DFT results

compound & case & functional & remark & result \\
\hline
Pca2₁ HfO2 with 6.25% Li on cation sites, compensated by vacancies on 4.69% of O sites & stress-free, one quasi-random Hf30Li2O61 cell, single domain, axis 1 the long one and 3 along the polarization as counted from fluorite & LDA & not checked against measurements & film piezoelectric modulus d33,f under substrate clamping, along c -0.86 pm/V \\
Cd-doped wurtzite ZnO with Cd on 8.33% of cation sites & (0001) film at -1% biaxial strain, one quasi-random Zn44Cd4O48 cell, single domain & PBEsol & the same calculation in r2SCAN+rVV10 missed its lab check; the gap is narrow, which makes responses unsure & d33,eff of a clamped film along the film normal 5.20 pm/V \\
polar orthorhombic (Pca21) Hf0.5Zr0.5O2 with Al on 6.25% of the cation sites and P on 6.25% of the cation sites & stress-free, one quasi-random Hf14Zr14Al2P2O64 cell, single domain, axis 1 the long one and 3 along the polarization as counted from fluorite & r2SCAN+rVV10 & not checked against measurements; functionals disagree widely & film piezoelectric modulus d33,f under substrate clamping, along c -2.35 pm/V \\
polar orthorhombic (Pca21) ZrO2 with Ga on 12.5% of the cation sites and compensating vacancies on 3.12% of the O sites & (111) film at 0% biaxial strain, one quasi-random Zr28Ga4O62 cell, single domain, axis 1 the long one and 3 along the polarization as counted from fluorite & LDA & not checked against measurements; the polar phase is strongly distorted & d33,eff of a clamped film along the film normal -3.02 pm/V \\
Pca2₁ HfO2 with 12.5% Y on cation sites, compensated by vacancies on 3.12% of O sites & (001) film at -2% biaxial strain, one quasi-random Hf28Y4O62 cell, single domain, axis 1 the long one and 3 along the polarization as counted from fluorite & r2SCAN+rVV10 & not checked against measurements & d33,eff of a clamped film along the film normal -0.79 pm/V \\